Computed values

compound  system  functional  remark  ionization potential (IP) [eV]
ZnSnI₄  atomically thin sheet  PBE  -  5.61
TiZr₂S₆  atomically thin sheet, uniaxially strained in-plane by +2.4%, normal to a shortest lattice vector  HSE03  -  6.60
Sb2SeTe2  sheet, +1.5% uniaxial strain along a shortest lattice vector  PBE0@PBE  doubtful  5.55
HfSn₂S₆  atomically thin sheet  LAK  -  7.15